formula & system & functional & remark & result \\
\hline
hydroxylated (101) surface of α-cristobalite SiO$_2$, 4.9 OH nm⁻², all single silanols & reaction O-SiMe2(NMe2)* + H → O-SiMe2* + HNMe2 (ligand's removal by a hydrogen atom; following O-H* + SiMe2(NMe2)2 → O-SiMe2(NMe2)* + HNMe2; the grafted Si is bonded to one O of the surface), 1.63 nm² supercell & RPBE//r2SCAN+rVV10 & not checked against measurements; the saddle covers only part of the step & barrier height referenced to the adsorbed state -0.02 eV; E$_{TS}$ − E(separated reactants) 0.07 eV; reverse barrier from the adsorbed products 0.04 eV; overall barrier height, largest energy difference between any state and a later, higher one, counting desorption 0.10 eV \\
silicon (100) surface in the 2×1 reconstruction with one chlorine atom at each end of every dimer & etch step (*Si)2(*SiCl)SiCl + H2O(g) + H2O(g) → (*Si)2(*SiCl)Si(OH) + HCl(g) + H2O(g) (H2O replacing Cl, with a second H2O as the proton's relay), cell area 1.18 nm² & RPBE//r2SCAN+rVV10 & r2SCAN+rVV10 missed its lab check on barriers & E$_{act}$ (adsorbed reactants → TS) 0.22 eV; energy of the transition state with respect to the infinitely separated reactants 0.87 eV; reverse barrier from the adsorbed products 0.98 eV; overall activation barrier including desorption (largest uphill energy difference from any state to a later one) 0.87 eV \\